According to r²SCAN, an H atom (of a hydroxyl; nearest O at 0.975 and 2.25 Å; its O has Ga at 1.85 Å (which has 4 O), Zn at 1.99 Å (4 O)) at an O vacancy holding two H (charge +2; as one H on metal and a hydroxyl; the missing O was bonded to 1 In, 1 Ga and 2 Zn; nearest metals Ga at 1.8 Å, In at 2.1 Å, Zn at 2.4 Å, Zn at 2.5 Å and In at 3.5 Å) in InGaZnO4 (amorphous, quench rate = 270 K/ps) (remark: such values missed their lab check, which had only other elements; a learned potential made the glass) has a quadrupole coupling C_Q of ²H of 0.267 MHz and a field-gradient asymmetry η of 0.03.